Calculated properties

formula	case	method	remark	closest-approach distance at 300 eV [Å]	closest-approach distance at 1000 eV [Å]	closest-approach distance at 3000 eV [Å]
technetium–rhenium neutral-atom pair in isolation	head-on approach along the lowest potential curve found, at the stated c.m. energy	scalar-relativistic ωB97M-V	not checked against measurements	0.943	0.717	0.528